First-principles data

L12-ordered Cu3Ag / PBEsol (remark: doubtful: two programs disagree under PBEsol) / refractive index at 193 nm 1.131
Ga3AlP2As2 in P-4m2, Be substituting for Al, 1 in 4 / r2SCAN+D3(BJ)-ATM / substitution energy 1.38 eV
Bi2Te3 in R3m, 2D form, 1-layer-thick film / r2SCAN+D4 / cleavage energy 0.24 J/m2
LuPb2 in I4/mmm, (100) surface, 5.8 Å film / PBEsol / surface energy 0.82 J/m2
Cd4Se3Te in Pc, Sb_{Se} defect (site 1 of 3), 1/12 substitution / r2SCAN / substitution energy 2.36 eV
Al2ZnLa4 in R-3m, (10-11) slab, 13.4 Å slab / rev-vdW-DF2 / work function 3.12 eV
Cu5YLa4 in P4/mmm / r2SCAN / formation energy -0.14 eV/atom
perovskite FeNaF3, (0 0 1) slab, 8.1 Å slab / HISS / ionization energy 6.31 eV
Al4Ba3 in Immm, (1 0 0) slab, 11.4 Å slab / PBEsol / work function 2.72 eV
In2Ga5Sb7 in Cm / HSE06 / formation energy -0.23 eV/atom
Nb7BaO9 in P4/mmm, Cd_{Nb} defect (site 1 of 3), 1/14 substitution / r2SCAN / lattice constant a 4.233 Å / lattice constant c 12.37 Å / mean distance from the doped site to its 4 nearest neighbours 2.222 Å / change in volume per atom 0.896 %
Ca3Mg5C16 in Fmmm / r2SCAN / mean electron effective mass 0.47 m_e